DFT results

1. bare TiN(100), Ti atom (in C9H21O3Ti; bonded to 3 O, and to N of the surface) of the adsorbed product of the step Ti(OiPr)4 → Ti(OiPr)3* + OiPr*, coverage 0.86 per nm²: r2SCAN on r2SCAN+rVV10 geometries (remark: not fully relaxed in its magnetic state; the product may have lower forms) Bader effective charge of titanium in the ground state 1.78 e, final-state Bader charge of Ti, including the core-hole charge 1.46 e, Ti local magnetic moment (spin part, ground state) 0.00 Bohr magnetons, Ti local spin moment in the core-ionized state -0.21 Bohr magnetons, ΔN_Bader of the adsorbate (core-hole state minus ground state, overestimates charge transfer) 1.22
2. a single Pt adatom on Ni(100): transition-state theory on r2SCAN+rVV10 with RPBE's prefactor (remark: this method missed its lab check on barriers) adatom hop rate per path along the easy diffusion direction at 25 °C 1.8e-06 s⁻¹, adatom hop rate per path along the easy diffusion direction at 100 °C 0.0078 s⁻¹, adatom hop rate per path along the easy diffusion direction at 250 °C 110 s⁻¹, adatom hop rate per path along the easy diffusion direction at 400 °C 22000 s⁻¹
3. pristine Ir(111) slab, band of the antisymmetric Si-C stretch of CH3 bonded to Si (mixed with the rock of CH3 bonded to Si; one mode per cell) at the reacting site after the step SiMe3* → SiMe2* + Me* (earlier: SiMe3(NMe2) dissociates at its bond to NMe2), cell area 1.0 nm²: r2SCAN+rVV10 (remark: such values missed their lab check in r2SCAN+rVV10; the product may have lower forms) harmonic vibrational frequency 660 1/cm, harmonic frequency with H replaced by D 522 1/cm
4. a shorted capacitor of polar (Pca21) Hf0.5Zr0.5O2 (111) between Rh(111) electrodes, 6 cation planes thick, ordered alloy, fcc Rh strained to fit the film, abrupt single-domain model, polarization counted from cubic fluorite, with 1/2 H added for each outermost cation at its top interface, polarized toward the top interface: PBEsol on r2SCAN+rVV10 geometries (remark: not checked against measurements; includes any change in the interface's reconstruction) uncorrected E_add(H) relative to the stoichiometric interface and H2 at 0 K -0.61 eV per H added
5. the aqueous cleavage of the Si-N bond of Si(NHSiH3)2(NH2)-NH2 (a cluster model of silicon nitride) by HF with HCl, 3 further explicit waters, etchant at 1 mol/L, its parts already together, associative path: B3LYP-D4/C-PCM (remark: this method missed its lab check; ωB97M-V's Si-N barriers are far below those from measured etch rates) ΔG at 25 °C from the lower to the upper of the two points defining the ωB97M-V barrier 51.3 kJ mol⁻¹
6. amorphous indium gallium zinc oxide with an atomic ratio of In:Ga:Zn = 1:2:1, O atom (bonded to 1 In and 2 Ga; 3.62 Å from the defect) at an O vacancy (charge +2; the missing O was bonded to 1 In, 1 Ga and 1 Zn; nearest metals Zn at 2.4 Å, Ga at 2.8 Å, In at 2.9 Å, Ga at 3.1 Å and Ga at 3.2 Å): r²SCAN (remark: not checked against measurements; a learned potential made the glass; without the cell's charged background, about 0.2 eV higher per unit of positive charge; with the core hole its sign may differ) initial-state O 1s core-level binding energy shift relative to the O average in the defect-free film -0.08 eV, initial-state chemical shift of the O 1s XPS binding energy from the same atom's defect-free value 0.08 eV
7. HfO2(-111) (monoclinic, clean surface), O atom (bonded to C and Al, and to Hf of the surface) of intact adsorbed AlMe2(OiPr), areal coverage of 0.76 per square nanometer: PBEsol ΔSCF on r2SCAN+rVV10 geometries (remark: not checked against measurements) O 1s binding energy shift relative to O bonded to C and Al in gas-phase AlMe2(OiPr) 0.11 eV
8. gas-phase reaction MoCl3F2 + HF → MoCl2F3 + HCl: ωB97M-V//ωB97X-D3(BJ) Eckart-barrier tunneling enhancement factor at the highest saddle point at 100 °C 1, Eckart-barrier tunneling enhancement factor at the highest saddle point at 200 °C 1, Eckart-barrier tunneling enhancement factor at the highest saddle point at 300 °C 1, Eckart-barrier tunneling enhancement factor at the highest saddle point at 400 °C 1
9. β-Si3N4(0001) with NH2 at 6.0 × 10¹⁴ cm⁻² and NH at 6.0 × 10¹⁴ cm⁻², reaction N-H* + N-B(NH2)2* → (N)2B(NH2)* + NH3 (condensation; following N-H* + BCl3 → N-BCl2* + HCl and then N-BCl2* + NH3 → N-BCl(NH2)* + HCl and then N-BCl(NH2)* + NH3 → N-B(NH2)2* + HCl; the grafted B is bonded to one NH of the surface), 1.50 nm² supercell: r2SCAN+rVV10 new B-N bond length in the product 1.52 Å
10. a-InGaZnO4, O atom (bonded to 2 In, 1 Ga and 1 Zn; 3.32 Å from the defect) at an O vacancy with one H 2.6 Å away (charge -1; as H on metal; the missing O was bonded to 1 In, 1 Ga and 1 Zn; the metals nearest to the vacant site are In at 1.5 Å, Ga at 1.6 Å, Ga at 2.6 Å, Ga at 3.5 Å and Ga at 3.6 Å): HSE06 on r2SCAN geometries (remark: such values missed their lab check; a learned potential made the glass; the structure isn't a minimum in HSE06; metals trap two of the electrons, and in HSE06 such forms are almost never as stable as charge +1) ¹⁷O QCC (C_Q) 1.39 MHz
11. single antimony atom adsorbed on a suspended GaSe monolayer: HSE (remark: a charge is only barely stable) stable defect charge q (EF = midgap) 0.00 e, most positive stable charge state 1 e, most negative stable charge state -1 e
12. polar orthorhombic (Pca21) ZrO2 with Ge on 3.12% of the cation sites and Sn on 3.12% of the cation sites, 0 GPa, one Zr30GeSnO64 quasirandom supercell, spatially uniform +P to −P switching, cross-plane oxygen motion through Pbcm: r2SCAN+rVV10 transition-state cell volume normalized per cation site 32.85 Å3, calculated Eg (at the transition state) 4.11 eV